crystal & case & method & remark & log10 of the rate constant in s⁻¹ (200 °C) & log10 of the rate constant in s⁻¹ (300 °C) & log10 of the rate constant in s⁻¹ (400 °C) \\
\hline
inward migration of N at the mixed Mo/Si-terminated (110) surface of tetragonal MoSi$_{2}$ & the most weakly bound atom of an adsorbed layer of 9.3 N atoms/nm² (5 per cell), with the others left on the surface, from its most stable site on the surface to that up to 2.15 Å deep & RPBE + harmonic transition-state theory on rescaled rev-vdW-DF2 geometries and vibrations & not checked against measurements; the layer reconstructs the surface, and other reconstructions may be lower; metastable, as a structure with another adatom moved lies lower; a whole plane shifted sideways, so it may depend on the slab's size & 0.8 & 3.0 & 4.5 \\
inward diffusion of Si at the N-terminated ε-TaN(10-11) surface & 1.2 Si atoms/nm², from its most stable site on the surface to that 2.15 to 4.3 Å deep & RPBE + harmonic transition-state theory on rescaled rev-vdW-DF2 geometries and vibrations & not checked against measurements; the saddle leads to a state with a displaced host atom & -74.3 & -59.3 & -48.6 \\
inward transport of nitrogen atoms at the (10-10)-oriented ruthenium surface & the most weakly bound atom of an adsorbed layer of 4.3 N atoms/nm² (3 per cell), with the others left on the surface, from its most stable site on the surface to that up to 2.15 Å deep & RPBE + harmonic transition-state theory on rescaled rev-vdW-DF2 geometries and vibrations & not checked against measurements & -4.6 & -1.6 & 0.6 \\
inward transport of nitrogen atoms at the (100)-oriented rhodium surface & the most weakly bound atom of an adsorbed layer of 5.2 N atoms/nm² (3 per cell), with the others left on the surface, from its most stable site up to 2.15 Å deep to that 2.15 to 4.3 Å deep & RPBE + harmonic transition-state theory on rescaled rev-vdW-DF2 geometries and vibrations & not checked against measurements & -6.1 & -2.8 & -0.4 \\
inward transport of hydrogen atoms at the (111)-oriented molybdenum surface & 1.9 H atoms/nm², from its most stable site up to 2.15 Å deep to that 2.15 to 4.3 Å deep, no tunneling & rev-vdW-DF2 + harmonic transition-state theory & this method missed its lab check & 10.7 & 11.2 & 11.5 \\
F migration toward the interior of θ-CuAl$_{2}$ at its Al-terminated (001) surface & the most weakly bound atom of an adsorbed layer of 9.6 F atoms/nm² (7 per cell), with the others left on the surface, from its most stable site on the surface to that up to 2.15 Å deep & r2SCAN+rVV10 + harmonic transition-state theory on rescaled rev-vdW-DF2 geometries and vibrations & not checked against measurements; the layer reconstructs the surface, and other reconstructions may be lower; a whole plane shifted sideways, so it may depend on the slab's size; the saddle leads to a state with a displaced host atom & -3.6 & -0.7 & 1.3 \\
boron outdiffusion at the tungsten (100) surface & 1.2 B atoms/nm², from its most stable site 2.15 to 4.3 Å deep to that up to 2.15 Å deep & r2SCAN+rVV10 + harmonic transition-state theory on rescaled rev-vdW-DF2 geometries and vibrations & not checked against measurements; a lower route may have been missed & -7.6 & -4.0 & -1.4 \\
outward H diffusion at the Si/Ti-terminated (131) facet of C54-TiSi$_{2}$ & axes a < b < c, 1.4 H atoms/nm², from its most stable site 2.15 to 4.3 Å deep to that up to 2.15 Å deep, no tunneling & BEEF-vdW + harmonic transition-state theory on rescaled rev-vdW-DF2 geometries and vibrations & not checked against measurements & 9.8 & 10.5 & 10.9 \\
outward diffusion of F at the Si/Ti-terminated TiSi(210) surface & axes b < c < a, the most weakly bound atom of an adsorbed layer of 5.1 F atoms/nm² (5 per cell), with the others left on the surface, from its most stable site 2.15 to 4.3 Å deep to that up to 2.15 Å deep & BEEF-vdW + harmonic transition-state theory on rescaled rev-vdW-DF2 geometries and vibrations & not checked against measurements & 3.8 & 5.4 & 6.5 \\
inward diffusion of N at the Al-terminated γ-TiAl(110) surface & indices of the four-atom cell, the most weakly bound atom of an adsorbed layer of 4.4 N atoms/nm² (3 per cell), with the others left on the surface, from its most stable site on the surface to that up to 2.15 Å deep & rev-vdW-DF2 + harmonic transition-state theory & not checked against measurements; the shallow and deep sites lie at nearly one depth & 6.3 & 7.5 & 8.4 \\
inward diffusion of O at the Si-terminated TaSi2(10-12) surface & the most weakly bound atom of an adsorbed layer of 9.8 O atoms/nm² (10 per cell), with the others left on the surface, from its most stable site on the surface to that up to 2.15 Å deep & RPBE + harmonic transition-state theory on rescaled rev-vdW-DF2 geometries and vibrations & not checked against measurements; metastable, as a structure with one of the layer's atoms under the surface lies lower; a whole plane shifted sideways, so it may depend on the slab's size & -10.0 & -6.0 & -3.2 \\
N in-diffusion at Al-terminated RuAl(100) & the most weakly bound atom of an adsorbed layer of 5.6 N atoms/nm² (4 per cell), with the others left on the surface, from its most stable site on the surface to that up to 2.15 Å deep & BEEF-vdW + harmonic transition-state theory on rescaled rev-vdW-DF2 geometries and vibrations & not checked against measurements; the saddle leads to a state with another adatom moved & -4.2 & -1.2 & 0.9 \\